Q: What does DFT-PBEsol give for Ni$_{6}$PtFe in Cmcm, no. 63 (+0.75% (010) biaxial strain)?
A: The lattice constant a is 7.157 Å, the cell parameter along the b axis is 9.968 Å, the lattice parameter c is 5.058 Å, the calculated density is 11.10 g/cc, the average nearest-neighbor distance ⟨d$_{NN}$⟩ is 2.469 Å and the minimum first-shell coordination distance d$_{min}$ of Fe is 2.438 Å.